Within PW6B95-D3(BJ)//ωB97X-D3(BJ), the gas-phase reaction WF6 + Si(OH)(OSiH3)3 → W(OH)F5 + SiF(OSiH3)3 (second reactant: a molecular model of a lone silanol; surface modeled: silica) (remark: not checked against measurements; a lower saddle may exist) is found to have an activation enthalpy at 298 K (from separated reactants, singlet path) of 47.6 kJ/mol.
the gas-phase formation of HfH4 and AlH2(CH3O) from HfH3(CH3O) and AlH3 via ligand exchange was studied in r²SCAN-D4//ωB97X-D3(BJ) (remark: not checked against measurements; the saddle lies below the separated products), where its activation enthalpy at 298 K (from separated reactants, singlet path) equals -58.4 kJ/mol.
the gas-phase conversion of TaH(CH3O)4 to TaH2(CH3O)3 via protonolysis by H2 with release of CH3OH was studied in ωB97M-V//ωB97X-D3(BJ) (remark: this method missed its lab check on activation energies; the saddle lies below the separated products), where its activation enthalpy at 298 K (from separated reactants, singlet path) equals 120.7 kJ/mol.
the gas-phase insertion TaH3Cp2 + SiF2 → TaH2(SiHF2)Cp2 was studied in PW6B95-D3(BJ)//ωB97X-D3(BJ) (remark: the same calculation in ωB97M-V missed its lab check on activation energies), where its activation enthalpy at 298 K (from separated reactants, singlet path) equals -33.5 kJ/mol.
the ligand-exchange reaction Ir(acac)(CO)2 + GeH4 → IrH(CO)2 + GeH3OC(CH3)(CHC(CH3)(O)) in the gas phase (acac: acetylacetonate) was studied in ωB97M-V//ωB97X-D3(BJ) (remark: not checked against measurements; the saddle lies below the separated products), where its activation enthalpy at 298 K (from separated reactants, singlet path) equals 127.6 kJ/mol.
Within PBE0-D3(BJ)//ωB97X-D3(BJ), the gas-phase reaction CoCp2 + Si(OCH3)(OSiH3)3 → Co(CH3O)Cp + Si(OSiH3)3(cyclo[CHCHCHCHCH]) (second reactant: a molecular model of a methoxy group; surface modeled: silica) (remark: not checked against measurements; the saddle lies below the separated products; another of the model's groups binds in the highest saddle, which may lie too low) is found to have an activation enthalpy at 298 K (from separated reactants, quartet path) of 111.7 kJ/mol.
the gas-phase reaction CrCp2 + H2O → CrCp(OH) + CpH was studied in CCSD(T)//PBE0-D3(BJ) (remark: not checked against measurements; a ground state's spin is unsure; the program warned about an electronic state; the products need a change of spin; the barrier from the reactants' complex may be much higher), where its activation enthalpy at 298 K (one step, from separated reactants) equals 148.8 kJ/mol.
Within ωB97M-V//ωB97X-D3(BJ), the oxidative addition RhH(CO)3(g) + N2H4(g) → RhH(NH2)2(CO)3(g) (remark: this method missed its lab check on activation energies; spin-contaminated) is found to have an activation enthalpy at 298 K (from separated reactants, singlet path) of 222.5 kJ/mol.
the gas-phase ligand exchange MoO2(acac)2 + SiH2I2 → MoO2(acac)I + SiH2IOC(CH3)(CHC(CH3)(O)) (acac: acetylacetonate) was studied in PBE0-D3(BJ)//ωB97X-D3(BJ) (remark: not checked against measurements; a far lower saddle may exist), where its activation enthalpy at 298 K (from separated reactants, singlet path) equals 22.0 kJ/mol.
Within r²SCAN-D4//ωB97X-D3(BJ), the gas-phase abstraction Pt(CH3)2(cod) + Br → Pt(cyclo[CH2CH2CHCHCH2CHCHCH])(CH3)2 + HBr (cod: 1,5-cyclooctadiene) (remark: the same calculation in ωB97M-V missed its lab check on activation energies; the saddle lies below the separated products) is found to have an activation enthalpy at 298 K (from separated reactants, doublet path) of -42.8 kJ/mol.
the gas-phase conversion of Sn(CH3)3F to Sn(CH3)2F2 via protonolysis by HF with release of CH4 was studied in r²SCAN-D4//ωB97X-D3(BJ) (remark: the same calculation in ωB97M-V missed its lab check on activation energies), where its activation enthalpy at 298 K (from separated reactants, singlet path) equals 46.4 kJ/mol.
Within PBE0-D3(BJ)//ωB97X-D3(BJ), the gas-phase formation of RhHCl2 and SiCl(CH3)3 from RhCl3 and SiH(CH3)3 via ligand exchange (remark: not checked against measurements; a ground state's spin is unsure) is found to have an activation enthalpy at 298 K (from separated reactants, singlet path) of -137.0 kJ/mol.
the gas-phase protolysis MoHCp(CO)3 + HCOOH → MoH(HCOO)(CO)3 + CpH was studied in ωB97M-V//ωB97X-D3(BJ) (remark: this method missed its lab check on activation energies), where its activation enthalpy at 298 K (from separated reactants, singlet path) equals 176.2 kJ/mol.
Within r²SCAN-D4//ωB97X-D3(BJ), the gas-phase protolysis Ru(Me-amd)2(CO)2 + N2H4 → Ru(Me-amd)(NH2NH)(CO)2 + HMe-amd (HMe-amd: N,N'-dimethylacetamidine, Me-amd: N,N'-dimethylacetamidinate) (remark: the same calculation in ωB97M-V missed its lab check on activation energies; the saddle lies below the separated products) is found to have an activation enthalpy at 298 K (from separated reactants, singlet path) of -37.6 kJ/mol.
Within ωB97M-V//ωB97X-D3(BJ), the gas-phase abstraction Al(C2H5)3 + F → Al(CH3CH)(C2H5)2 + HF (remark: this method missed its lab check on activation energies; the saddle lies below the separated products) is found to have an activation enthalpy at 298 K (from separated reactants, doublet path) of -200.3 kJ/mol.
the gas-phase formation of Sn(C2H5)2(CH3)2 and Zn(C2H5)(CH3) from Sn(C2H5)(CH3)3 and Zn(C2H5)2 via ligand exchange was studied in PW6B95-D3(BJ)//ωB97X-D3(BJ) (remark: not checked against measurements), where its activation enthalpy at 298 K (from separated reactants, singlet path) equals 121.4 kJ/mol.